DFT results

BaMgS2, (001) film, about 9 Å thick (on the ordered crystal's own axes) by WC → electron affinity 2.06 eV
NaSO4(0 0 1) slab [P-1], 17.3 Å thin film by DFT (LDA) → electron affinity 3.02 eV
PbBrI(1 0 0) slab [Pnma], 8.7 Å thin film by HSEsol → electron affinity 3.09 eV
Na2Li2HfO4(0 0 1) slab [C2/m], 6.1 Å thin film by BEEF-vdW → electron affinity 1.90 eV
RbZnP(11-20) slab [P-6m2], 6.1 Å thin film by DFT (LDA) → electron affinity 2.76 eV
wurtzite LiBr(10-10) slab, 14.3 Å thin film by DFT-PBEsol → electron affinity 2.23 eV
AgAlSe2(11-20) slab [R-3m], 5.6 Å thin film by TM → electron affinity 4.30 eV
In5GaSe3S3 [Cm], ultrathin sheet, 2L by rVV10 → electron affinity 5.08 eV
SrCaSi(1 1 0) slab [F-43m], 7.8 Å thin film by DFT-r2SCAN → electron affinity 2.92 eV
ScInSe2(11-20) slab [R-3m], 3.9 Å thin film by MS2 → electron affinity 3.50 eV
TiSiC2(1 0 0) slab [P-4m2], 7.9 Å thin film by DFT-PBEsol → electron affinity 3.89 eV
CuBiO2 [C2/m], (010) surface, 7.2 Å film by DFT-HSE06 → electron affinity 2.72 eV
La2Ti2O7(1 1 0) slab [C2/m], 5.8 Å thin film by DFT-PBEsol → electron affinity 2.45 eV
BaIrGeO6(11-20) slab [P312], 10.2 Å thin film by DFT-r2SCAN (remark: not the ground state) → electron affinity 5.96 eV
CaTaNO2 [I4/mcm], (100) surface, 8.1 Å film by SOGGA → electron affinity 3.31 eV
HgSnSe [P3m1], (11-20) surface, 6.2 Å film by DFT-PBEsol → electron affinity 3.95 eV
ZrTiSnS6, ultrathin sheet by DFT-PBEsol → electron affinity 5.91 eV
KBH4(0 0 1) slab [P4_2/nmc], 9.8 Å thin film by MS2 → electron affinity 0.61 eV
Ca2CdSb2 [Pnma], (100) surface, 10.7 Å film by r2SCAN+rVV10 → electron affinity 2.24 eV
RbLiSnF6 [P312], (11-20) surface, 8.1 Å film by DFT-HSE06 → electron affinity 3.65 eV
Rb2CdF4(0 0 1) slab [I4/mmm], 13.8 Å thin film by PBEsol+D3 → electron affinity 1.63 eV
SrCuAs, thin film exposing the (11-20) face, roughly 8 angstroms thick, using the ordered phase's crystallographic axes, outermost arsenic atoms replaced by phosphorus by BLYP → electron affinity 2.23 eV
AlB2P2As(1 0 0) slab [C2], 15.4 Å thin film by DFT-r2SCAN → electron affinity 4.29 eV
CaHe2ZrF6(1 1 0) slab [Fm-3m], 9.0 Å thin film by DFT-HSE06 → electron affinity 2.67 eV